Computed values

interstitial F at the coincidence interface of Si-terminated NiSi2(111) with O-terminated α-quartz SiO2(0001), most stable site, one solute atom per 0.88 nm², matched at 7:4 surface cells, rotated by 19.1°, SiO2 strained by 2.4% and 2.4% by r²SCAN (remark: an idealized interface, with no sites tried inside the SiO2; the partner has distorted) → shortest F-Si distance from the solute 1.63 Å, QTAIM charge of the F solute -0.90 e, site volume of the F solute from Voronoi tessellation 16.9 Å^3